Compound, Space group, Case, Functional, Strain normal to the (001) plane [%]
Co3NiSi8, "I4/mmm, No. 139", "(001) biaxial strain, ε = +2%", DFT (PBE), -2.206
Pb2CaTa3O9, "P4/mmm, No. 123", "(001) biaxial strain, ε = -0.5%", DFT (PBEsol), 0.276
HfZr4O10, I4/mmm, -0.75% biaxial strain in the (001) plane, DFT (PBEsol), 0.298
ordered Zr0.5Ti0.5Se2, "I-4m2, No. 119", "(001) biaxial strain, ε = +3%", DFT-LDA, -2.166
La4PbSb2, "I-42d, No. 122", "(001) biaxial strain, ε = +2.4%", DFT (PBE), -1.569
KNaH2S2, Pm, -1.5% biaxial strain in the (001) plane, DFT (PBE), 0.671
Li2Ag3, I4/mmm, +1.6% biaxial strain in the (001) plane, DFT (PBEsol), -1.634
PtH4, "I4_1md, No. 109", "(001) biaxial strain, ε = +2%", DFT (PBEsol), -2.900
Sr2RuTiO6, "P4/mmm, No. 123", "(001) biaxial strain, ε = +1.6%", DFT (PBE), -0.963
ordered PbS0.5Se0.5, "P4/mmm, No. 123", "(001) biaxial strain, ε = -2.4%", DFT (PBE), 0.617
ordered Hf0.5Ti0.5SiO4, "I-4m2, No. 119", "(001) biaxial strain, ε = +1.2%", DFT (PBE), -0.763
ordered BaZr0.5Ti0.5O3, "P4/mmm, No. 123", "(001) biaxial strain, ε = -3%", DFT (PBE), 2.038